Compound & Symmetry & Functional & Result \\
\hline
PdS2O7 & P21/c & DFT (r2SCAN) & average on-site harmonic force constant for palladium 183 N/m; average on-site harmonic force constant for sulfur 1189 N/m; average on-site harmonic force constant for oxygen 377 N/m \\
cubic CaO₄Rh₂ & Fd3̄m, cubic & DFT (r2SCAN) & average on-site harmonic force constant for calcium 151 N/m; average on-site harmonic force constant for rhodium 473 N/m; average on-site harmonic force constant for oxygen 223 N/m \\
usovite-type Ba₂CaCr₂CuF₁₄ & - & r2SCAN+U & average on-site harmonic force constant for barium 88 N/m; average on-site harmonic force constant for calcium 139 N/m; average on-site harmonic force constant for copper 239 N/m; average on-site harmonic force constant for chromium 475 N/m; average on-site harmonic force constant for fluorine 120 N/m \\
triclinic F₁₂FeTa₂ & P1̄, triclinic & r2SCAN+U+rVV10 & average on-site harmonic force constant for iron 189 N/m; average on-site harmonic force constant for tantalum 748 N/m; average on-site harmonic force constant for fluorine 167 N/m \\
orthorhombic BBa₃PS₇ & Pnma, orthorhombic & r2SCAN+rVV10 & average on-site harmonic force constant for barium 64 N/m; average on-site harmonic force constant for boron 294 N/m; average on-site harmonic force constant for phosphorus 388 N/m; average on-site harmonic force constant for sulfur 145 N/m \\
ZrTa(PO4)3 & R3c & DFT (r2SCAN) & average on-site harmonic force constant for zirconium 429 N/m; average on-site harmonic force constant for tantalum 578 N/m; average on-site harmonic force constant for phosphorus 1017 N/m; average on-site harmonic force constant for oxygen 365 N/m \\
rhombohedral NaS₂Tm & R3̄m, rhombohedral & DFT (r2SCAN) & average on-site harmonic force constant for sodium 34 N/m; average on-site harmonic force constant for thulium 147 N/m; average on-site harmonic force constant for sulfur 108 N/m \\
orthorhombic K₂O₃Zr & Pnma, orthorhombic & DFT (r2SCAN) & average on-site harmonic force constant for potassium 43 N/m; average on-site harmonic force constant for zirconium 471 N/m; average on-site harmonic force constant for oxygen 168 N/m \\
triclinic F₄NiZn & P1̄, triclinic & r2SCAN+U & average on-site harmonic force constant for zinc 181 N/m; average on-site harmonic force constant for nickel 218 N/m; average on-site harmonic force constant for fluorine 124 N/m \\
triclinic STa₆ & P1̄, triclinic & DFT (r2SCAN) & average on-site harmonic force constant for tantalum 212 N/m; average on-site harmonic force constant for sulfur 217 N/m \\
antifluorite Li₂Te & Fm3̄m, cubic & DFT (r2SCAN) & average on-site harmonic force constant for lithium 33 N/m; average on-site harmonic force constant for tellurium 70 N/m \\
chalcopyrite In₀.₅Ga₀.₅As & - & r2SCAN+rVV10 & average on-site harmonic force constant for indium 137 N/m; average on-site harmonic force constant for gallium 146 N/m; average on-site harmonic force constant for arsenic 167 N/m \\
hexagonal B₄Ir₃Sc & P6₃/m, hexagonal & DFT (r2SCAN) & average on-site harmonic force constant for scandium 191 N/m; average on-site harmonic force constant for iridium 297 N/m; average on-site harmonic force constant for boron 186 N/m \\
monoclinic Be₂Se₃Zn & Cc, monoclinic & DFT (r2SCAN) & average on-site harmonic force constant for zinc 113 N/m; average on-site harmonic force constant for beryllium 116 N/m; average on-site harmonic force constant for selenium 161 N/m \\
cubic perovskite BaO₃Sn & - & DFT (r2SCAN) & average on-site harmonic force constant for barium 113 N/m; average on-site harmonic force constant for tin 406 N/m; average on-site harmonic force constant for oxygen 167 N/m \\
tetragonal ordered Hg₀.₅Cd₀.₅S & I4̄2d, tetragonal & r2SCAN+rVV10 & average on-site harmonic force constant for mercury 69 N/m; average on-site harmonic force constant for cadmium 96 N/m; average on-site harmonic force constant for sulfur 122 N/m \\
rhombohedral ordered Ga₀.₅Al₀.₅As₀.₅P₀.₅ & R3m, rhombohedral & DFT (r2SCAN) & average on-site harmonic force constant for gallium 151 N/m; average on-site harmonic force constant for aluminum 180 N/m; average on-site harmonic force constant for arsenic 192 N/m; average on-site harmonic force constant for phosphorus 186 N/m \\
hexagonal Al₂BaO₄ & P6₃, hexagonal & DFT (r2SCAN) & average on-site harmonic force constant for barium 89 N/m; average on-site harmonic force constant for aluminum 476 N/m; average on-site harmonic force constant for oxygen 268 N/m \\
tetragonal BCu₂InSe₄ & I4̄, tetragonal & DFT (r2SCAN) & average on-site harmonic force constant for copper 59 N/m; average on-site harmonic force constant for indium 144 N/m; average on-site harmonic force constant for boron 168 N/m; average on-site harmonic force constant for selenium 160 N/m \\
monoclinic Br₆Nd₄S₃ & C2/c, monoclinic & r2SCAN+rVV10 & average on-site harmonic force constant for neodymium 124 N/m; average on-site harmonic force constant for sulfur 116 N/m; average on-site harmonic force constant for bromine 59 N/m \\
orthorhombic CuNi₂Ti & Pmmn, orthorhombic & DFT (r2SCAN) & average on-site harmonic force constant for titanium 153 N/m; average on-site harmonic force constant for nickel 133 N/m; average on-site harmonic force constant for copper 144 N/m \\
AlC₃V₄ MAX phase & P6₃/mmc, hexagonal & DFT (r2SCAN) & average on-site harmonic force constant for vanadium 284 N/m; average on-site harmonic force constant for aluminum 120 N/m; average on-site harmonic force constant for carbon 299 N/m \\
tetragonal AsCaFFe & - & DFT (r2SCAN) & average on-site harmonic force constant for calcium 90 N/m; average on-site harmonic force constant for iron 140 N/m; average on-site harmonic force constant for arsenic 144 N/m; average on-site harmonic force constant for fluorine 83 N/m \\
CuZn2F6 & P21/c & DFT (r2SCAN) & average on-site harmonic force constant for copper 244 N/m; average on-site harmonic force constant for zinc 171 N/m; average on-site harmonic force constant for fluorine 113 N/m \\